First-principles data

Within HSE06 on r²SCAN geometries, a Zn atom (bonded to 4 O; to 5 O without the defect; 2.16 Å from the defect) at an O vacancy (charge 0; the missing O was bonded to 1 In, 2 Ga and 1 Zn; nearest metals Ga at 1.5 Å, Ga at 1.7 Å, Zn at 2.2 Å, In at 2.4 Å and Ga at 3.5 Å) in InGaZnO4 (amorphous) (remark: such values missed their lab check; a learned potential made the glass) is found to have a zinc-67 quadrupolar coupling C_Q of 32.9 MHz.